Calculated properties

adsorbed Co(CO)4 on Si-terminated CoSi2(111) carrying 8.1 pre-adsorbed H per nm², supercell area of 1.12 nm² by rev-vdW-DF2 (remark: the layer has a lower arrangement that the search missed) -> shortest Co-Si distance (adsorbate Co, surface Si) 2.54 Å, d_min(Co_ads-Co_surf) 2.67 Å, shortest C-Co distance (adsorbate C, surface Co) 1.82 Å, shortest C-Si distance (adsorbate C, surface Si) 2.11 Å, shortest O-Si distance (adsorbate O, surface Si) 1.85 Å, longest cobalt-carbon bond length in the adsorbate 1.84 Å